First-principles data

r2SCAN+rVV10 predicts that (NH3OH)C3H2O2N9 in P1 has an energy above hull of 481 meV/atom, a cohesive energy of 4.26 eV/atom and a density of 1.91 g/cm³.

r2SCAN+U predicts that CoSi(BO₃)₂ in R-3 has a hole mass (in the ab plane) of 7.5 m_e and a hole mass (along c) of 10 m_e.

r2SCAN predicts that Mn₃Au₅ in P4/mmm has a volume of 17 Å³ per atom.

r2SCAN gives Pd₂AuSn₂ in P3m1 a unscreened plasma energy of free electrons of 5.14 eV, a least unscreened plasma energy over polarisations of 4.05 eV, a lowest plasmon of 12.59 eV, a plasmonic quality −ε1/ε2 at 633 nm of 0.49, a sunlight absorbed by an opaque piece of 37 % and a daylight through a 10 nm film of 25 %.

r2SCAN+rVV10 predicts that C₂₀H₁₂Cl₂HgN₂ in P2/c has an electrons per atom (filled shells, C 2p) of 2.8, a band centre from the valence band top (filled shells, C 2p) of -4.94 eV, an electrons per atom (filled shells, Cl 3p) of 5.6 and a band centre from the valence band top (filled shells, Cl 3p) of -1.94 eV.

r2SCAN+rVV10 predicts that BaBi₅ in Immm has a nearest neighbours (Bi–Bi) of 3.05 Å and a nearest neighbours (Ba–Bi) of 3.56 Å.

r2SCAN predicts that SrIrO₄ in Cmc2₁ has a field gradient Vzz (Sr) of 7.77 ×10²¹ V/m², a field gradient's asymmetry (Sr) of 0.58, a quadrupole coupling size (Sr) of 57.3 MHz and a highest NQR line (Sr) of 9.29 MHz.

r2SCAN+rVV10 predicts that IrTeSe in P3m1 has a mean interband ε2 from 800 to 2500 nm of 27.